Formula, Space group, System, Functional, Remark, Result, experiment
cubic perovskite NiKF3, -, -, DFT (r2SCAN), -, mean electron mass 2.35 electron masses, -
intermetallic IrRu4Ni3, "P2/m, #10", -, DFT (r2SCAN), -, mean distance from the Ir site to its 12 nearest neighbours 2.619 Å, -
Sr4CuAuSb2 (strontium copper gold antimonide), "P4/mmm, #123", -, MN15, -, volume 30.8 Å³ per atom, -
ZrCuPO5, "C2/c, #15", -, MACE-MPA-0 (machine-learned potential), -, energy of formation -2.44 eV per atom, -
Fe2S3N, C2/m, C2/m order with 50% unlike pairs, hybrid DFT (HSE06), doubtful: it includes the strain energy of another functional's geometry, energy relative to the Pm order 70.70 meV/atom, -
thortveitite-type In2Ge2O7, "C2/m, #12", -, TM, -, calculated smallest direct gap 2.117 eV, band gap = 4.43 eV
C4H4O2, "P2_1, #4", 1 GPa, GLLB-SC, -, calculated band gap 5.73 eV, -
Rb2Pt3S4 (rubidium platinum sulfide), "Fmmm, #69", "(001) plane strained biaxially by -3%, remaining dimensions unchanged", DFT (r2SCAN), -, mean electron mass 0.81 electron masses, -
W4S4Te3Se, "Cm, #8", "-2.4% uniaxial deformation along [010], cell otherwise fixed", PET-MAD-S 1.6+D3(BJ) (machine-learned potential), -, "energy relative to the unstrained cell 7.396 meV/atom; uniaxial stress, positive in tension -4.893 GPa", -
MnRuBr6 (manganese ruthenium bromide), "C2/m, #12", (010) plane strained biaxially by -1.6%, r²SCAN+rVV10, -, volume 26.6 Å³ per atom, -
InGa6Sb7 (indium gallium antimonide), "R3, #146", -, SCAN+rVV10, -, calculated band gap 0.00 eV, -
intermetallic AlYAu2, "Fm-3m, #225", -, AM05, -, calculated band gap 0.00 eV, -
SiH2ClI, "Pna2_1, #33", -, HSE06+D3, -, calculated smallest direct gap 5.350 eV, -
Ru2P2SeS, P21, -, hybrid DFT (HSE06), -, calculated band gap 1.16 eV, -
intermetallic SrZn3Ga, "I4mm, #107", -, WC, -, volume 18.9 Å³ per atom, -
LiCaFeO3 (lithium calcium iron oxide), "C2, #5", -, DFT (LDA), doubtful: it includes the strain energy of another functional's geometry, energy of formation -2.34 eV per atom, -